Calculated properties

| Crystal | Space group | Case | Theory | Remark | Result |
|---|---|---|---|---|---|
| beta-Si3N4 | No. 176 | carbon-oxygen pair (C_N–O_i) | DFT-HSE06 | - | pairing energy (positive if bound) for p-type limit, EF = Ev 2.59 eV; pairing energy (positive if bound) for neutral pair from neutral constituents 1.90 eV |
| AlK3As2 | No. 2 | arsenic antisite on the aluminum site (AsAl), most favourable growth environment for this defect, position 2i, (x, y, z) = (0.43, 0.28, 0.08) | r²SCAN+rVV10 with HSE06 band edges | further charges may be stable | energy of formation for net charge 0 with the electron chemical potential at the VBM 0.47 eV; energy of formation for net charge -1 with the electron chemical potential at the VBM 1.62 eV; energy of formation for net charge -2 with the electron chemical potential at the VBM 2.64 eV |
| RbScO2 | R-3m | (0001) surface, ending in half a plane of Rb over O, from the bulk band edges | DFT-r2SCAN | The ionisation energy lies outside the usual range, so it may be wrong | E_vac − E_CBM -2.60 eV |
| Ta2Au | P42/mnm | (100) surface, ending in Au over 2 Ta | DFT-r2SCAN | - | displacement of surface gold atoms away from the middle of the slab 0.17 Å |
| Ruddlesden–Popper FeSr2O3F | - | (101) face, top layer half a plane of Fe2O2, then OF, from the bulk band edges | r²SCAN+U | - | E_vac − E_CBM 1.75 eV |
| Mn2Tm | No. 194 | (10-11) face, top layer half a plane of Mn, then Tm | DFT-r2SCAN | - | E_vac − EF 2.91 eV |
| double perovskite La2LiSbO6 | - | (10-1) face, top layer O, then O and O, from the bulk band edges | DFT-HSE06 | - | E_vac − E_CBM 1.19 eV |
| oP10-FeB4 | - | (010) face, top layer Fe, then B | DFT-r2SCAN | - | E_vac − EF 3.82 eV |
| Sr2V0.5Cr0.5O4 | No. 139 | random alloy | r²SCAN+U | - | mixing enthalpy -39.8 meV/atom; Ω (regular solution model) -1.115 eV per shared site; net magnetic spin moment μ_spin 0.00 μB per atom; density ρ 5.25 g cm⁻³; (V − V_Vegard)/V_Vegard -0.4 % |
| IrSrO4 | No. 15 | migration of the strontium vacancy, ion charge: 2, path: the easiest | HSE06 on a learned potential's paths | - | migration barrier 0.65 eV |
| SnCsSe3 | No. 2 | (100) face, top layer Se, then CsSnSe, from the bulk band edges | DFT-HSE06 | - | VBM depth below vacuum 5.73 eV |
| Al21Pd8 | No. 88 | (100) face, top layer Al, then Al and Al | DFT-r2SCAN | - | E_vac − EF 4.16 eV |